We ran HSE06 on the •Si≡Si3 defect near the Al$_{2}$O$_{3}$/Si(001) interface (0.9 Å into the Si from interface 1, the upper (001) face of Si against Al2O3, total charge +1, reaction: Si-H → bare Si + H in a nearby bond) (remark: one path at one site in one model; the products have a lower arrangement; this method missed its lab check) and found that its energy of the final state relative to the neutral passivated site alone and a hole at the valence edge of Si is 1.36 eV.